[HSE06] rutile GeO2 (P42/mnm), N on O's site next to a vacancy of O, charge 0, spin 1/2, about C2v symmetry (remark: this charge is never the stable one): total spin population on the Ge atoms = 0.55 electrons, total spin population on the N atoms = 0.07 electrons, total spin population on the O atoms = 0.37 electrons